DFT results

* Fe7TaO12 in Cc: DFT-r2SCAN B_0 187 GPa
* Ru₄Hf₃Er in Im3̄m: DFT-r2SCAN B_0 191 GPa
* TiAlGaO₅ in Amm2: DFT-r2SCAN B_0 197 GPa
* VO₂H in R3m: r²SCAN+rVV10 B_0 97 GPa
* Os₂TiSc in Fm3̄m: DFT-PBEsol B_0 224 GPa
* SrZn3Al2 in P6/mmm: DFT-r2SCAN B_0 62 GPa
* BiSn₃Li₈Na₄ in Pm3̄m: DFT-r2SCAN B_0 27 GPa
* As₂Te₂Se in R3̄m: r²SCAN+D4 B_0 33 GPa
* Sn₃AuOs₈Ta₉Sb₆ in P31m: DFT-r2SCAN B_0 195 GPa
* Ti₂Sc₂PN₃ in P6₃/mmc: DFT-PBEsol B_0 213 GPa
* Mn₂Cr₃Li₁₃Si₁₀HF₁₀ in P4mm: DFT-r2SCAN B_0 99 GPa
* AlNaO₂ in P2₁/c: DFT-PBEsol B_0 73 GPa
* NbGe₂ in Pnma: DFT-r2SCAN B_0 144 GPa
* WOF₃ in P2₁2₁2₁: r²SCAN+U B_0 37 GPa
* Ta₄Cu₂O₁₁ in P2₁/c: r²SCAN+U B_0 187 GPa
* MAX-phase GaV₂C: DFT-r2SCAN B_0 189 GPa
* BeO in F4̄3m: r²SCAN+rVV10 B_0 228 GPa; vs measured: BeO (P63mc): bulk modulus = 220 GPa (room temperature or extrapolated to static limit)
* AlGaCa₂O₅ in Ima2: DFT-r2SCAN B_0 148 GPa
* Cu3Au3Ta2Te8 in R3m: DFT-r2SCAN B_0 31 GPa
* Hf₂Cu₃NaO₆ in C2/m: DFT-r2SCAN B_0 114 GPa
* Er3Co2Ge4 in C2/m: DFT-r2SCAN B_0 103 GPa
* Sn₂Mn₃Li₃ in P4mm: DFT-r2SCAN B_0 45 GPa
* SiP in R3m: r²SCAN+rVV10 B_0 42 GPa
* VO2F in Pnma: r²SCAN+rVV10 B_0 38 GPa